First-principles data

Formula, Symmetry, Case, Theory, Result
orthorhombic PbTi₂O₅, Pmmn, at 3 GPa, evGW0@PBEsol, calculated minimum direct band gap 4.615 eV
orthorhombic zirconium diselenide, Pnma, -, hybrid DFT (HSE06), average volume per atom 20.7 Å^3/atom